Simulation summary

α-cristobalite SiO2(101) with 4.9 single silanols per nm², after replacing 4.9 OH per nm² by F, reaction OH(surface) + HF(g) → F(surface) + H2O(g), 1.63 nm² cell | HSE06//r2SCAN+rVV10 (remark: not checked against measurements) | mean reaction energy (from zero up to this coverage) -0.36 eV | mean reaction energy (from 3.7 per nm² up to this coverage) -0.34 eV